Simulation summary

Ac₂Cu (space group No. 166); PBE; ΔHf -0.07 eV atom⁻¹